Q: What does BEEF-vdW give for neutral interstitial cadmium (Cdᵢ) in tetragonal MgCd₅Te₆ (P-4m2, #115) (24-atom supercell, referenced to the pure elements) (remark: doubtful)?
A: The formation energy is 1.55 eV.

Task: estimate the HSE12s result for monoclinic TiTaO₄(010) (P2₁/c, #14) (slab thickness = 9.4 Å).
Answer: maximum spin magnetic moment on a single atom 0.750 μB

Q: What does r²SCAN+D3(BJ) give for the (010) surface of Cd2HgS2Se (Imm2) (6.3 Å film)?
A: The IP is 5.74 eV.

Q: What does DFT (LDA) give for neutral interstitial nitrogen (Nᵢ) in monoclinic AlB₂N₃ (Pm, #6) (48 atoms per supercell)?
A: The total spin moment ms of the cell is 1 μB and the maximum spin magnetic moment on a single atom is 0.439 μB.

Q: What does MACE-MPA-0 (machine-learned potential) give for monoclinic WSb₂S (C2/m, #12)?
A: The lowest optical phonon frequency at Γ (imaginary shown as negative) is 32.61 1/cm.

Task: estimate the DFT-r2SCAN result for tetragonal Y₃PdAg₂(110) (P4/mmm, #123) (slab thickness = 5.0 Å).
Answer: mean nearest-neighbour (NN) spacing 2.854 Å, distance between the top and bottom atomic planes of the slab 2.609 Å and minimum nearest-neighbour distance 2.784 Å

Q: What does HISS give for a substitutional fluorine impurity at the oxygen site (F_{O}) (site 2 of 4) in monoclinic Ba₂MnO₃ (C2/c, #15) (site fraction 1/12) (remark: not the ground state)?
A: The computed largest gap near EF is 1.484 eV, the computed gap between the highest occupied and lowest unoccupied levels is 1.484 eV, the total spin moment ms of the cell is 19 μB and the maximum spin magnetic moment on a single atom is 4.175 μB.

Q: What does SevenNet-0 (machine-learned potential) give for Sc3Hf3Ti2N8 (R-3m)?
A: The E_f is -1.89 eV/atom.

Q: What does OFR2 give for monoclinic NbMoS₃Se (Cm, #8)?
A: The DOS within ~0.4 eV of EF is 0.386 states/eV per atom, the spin polarization around the Fermi energy is 0.61 % and the maximum spin magnetic moment on a single atom is 0.242 μB.

Task: estimate the TPSSh result for Cu substituting for Hg in HgSe (P42/mnm) (1 in 16).
Answer: total spin moment ms of the cell 1 μB and maximum spin magnetic moment on a single atom 0.119 μB

Task: estimate the HISS+SOC result for monoclinic IrInO₄(001) (P2/c, #13) (slab thickness = 7.9 Å) (remark: doubtful).
Answer: electron affinity (EA) 6.00 eV

Task: estimate the WC result for triclinic ZnCd₄S₄Se (P1, #1) (remark: doubtful: it includes the strain energy of another functional's geometry).
Answer: formation energy referenced to the I-4 phases of Cd₅S₄Se and Zn₅S₄Se 4.238 meV atom⁻¹

Q: What does DFT-r2SCAN give for monoclinic ordered In₁.₅Ga₂.₅C₃ (Pm, #6)?
A: The computed energy band gap is 0.00 eV.

Q: What does DFT-r2SCAN give for tetragonal Sn₂SiGe₃(100) (I-4m2, #119) (film thickness: 6.3 Å, termination: H)?
A: The excess energy per unit surface area vs. the bulk and free H₂ molecules is 0.327 J/m^2.

Task: estimate the DFT-HSE06 result for monoclinic BaAs₂P(001) (C2/m, #12) (slab thickness = 9.0 Å).
Answer: computed energy band gap 0.49 eV

Task: estimate the PET-MAD-S 1.6 (machine-learned potential) result for triclinic Na₃Pb₂Cl₈ (P-1, #2).
Answer: E_f -1.57 eV/atom

Task: estimate the DFT-PBEsol result for a neutral Pt vacancy in Zr2PtGa3 (P63/mmc) (36-atom cell).
Answer: DOS within ~0.4 eV of EF 0.785 states/eV per atom

Task: estimate the PBE0-1/3 result for triclinic Bi₆As₂SbS₁₁ (P1, #1) (short dopant–dopant distance) (remark: doubtful: the cells may differ in a second way, such as a distortion that only some of them made, so their differences needn't come from the stated change).
Answer: computed largest gap near EF 1.835 eV and computed gap between the highest occupied and lowest unoccupied levels 1.835 eV

Q: What does DFT-HSE06 give for the (110) surface of La3AuZn2 (P4/mmm) (10.5 Å film)?
A: The computed energy band gap is 0.00 eV.

Task: estimate the PBEsol+DMFT result for orthorhombic Ti₂PtAl₃(010) (Cmmm, #65) (slab thickness = 12.0 Å).
Answer: computed energy band gap 0.00 eV

Task: estimate the DFT-HSE06 result for tetragonal Hf₄TaN₄(101) (I4/m, #87) (slab thickness = 11.4 Å).
Answer: DOS within ~0.2 eV of EF 0.356 states/eV per atom

Q: What does DFT-r2SCAN give for a (11-20)-oriented film of ZnSnSbBi (slab thickness of about 9 Å, indexed in the ordered cell, Bi atoms nearest the surface replaced with P)?
A: The IP is 4.75 eV.

Task: estimate the MACE-MPA-0 (machine-learned potential) result for rhombohedral CsRbSrSe₂O₈ (R3m, #160) (remark: doubtful: the cell and its end members may not have kept one structure).
Answer: formation energy referenced to the R-3m phases of Rb₂SrSe₂O₈ and Cs₂SrSe₂O₈ 3.184 meV atom⁻¹

Task: estimate the PET-MAD-S 1.6 (machine-learned potential) result for In substituting for Mo in MoP2 (Cmc21) (1 in 12).
Answer: substitution energy E_sub 3.60 eV

Q: What does MACE-MPA-0 (machine-learned potential) give for triclinic KHSeO₃(110) (P-1, #2) (slab thickness = 10.0 Å)?
A: The surface energy σ is 0.21 J/m^2.

Task: estimate the r²SCANh result for a substitutional niobium impurity at the calcium site (Nb_{Ca}) in monoclinic CaAl₂O₄ (P2₁/m, #11) (site fraction 1/4).
Answer: computed largest gap near EF 3.484 eV, computed gap between the highest occupied and lowest unoccupied levels 1.483 eV, total spin moment ms of the cell 1 μB and maximum spin magnetic moment on a single atom 0.604 μB

Task: estimate the MS-PBEl result for a neutral Mo vacancy in Ti2WMoTe8 (P-6m2) (48-atom cell).
Answer: DOS within ~0.4 eV of EF 0.473 states/eV per atom

Task: estimate the HISS result for hexagonal Hf₆GaP₂ (P-62m, #189).
Answer: DOS within ~0.2 eV of EF 0.200 states/eV per atom

Task: estimate the HISS result for tetragonal Zr₂N₂O(100) (I4/mmm, #139) (slab thickness = 12.0 Å) (remark: doubtful: it includes the strain energy of another functional's geometry).
Answer: surface energy σ 1.19 J/m^2

Q: What does PET-OMat-S (machine-learned potential) give for a substitutional niobium impurity at the germanium site (Nb_{Ge}) in cubic Mn₂CoGe (F-43m, #216) (site fraction 1/8)?
A: The substitution energy E_sub is 0.90 eV.

Task: estimate the r²SCAN+rVV10 result for a neutral Ti-on-Mo antisite (next to 5 S and 1 Se) in TiMoS2Se2 (Pm) (24-atom cell) (remark: doubtful: the average over energy may be far from the value at the Fermi level itself, and can even change the other way).
Answer: DOS within ~0.4 eV of EF 0.348 states/eV per atom

Task: estimate the rMS-RPBEl result for a substitutional lutetium impurity at the strontium site (Lu_{Sr}) in tetragonal SrCuAs (I4₁md, #109) (site fraction 1/10).
Answer: computed gap between the highest occupied and lowest unoccupied levels 0.000 eV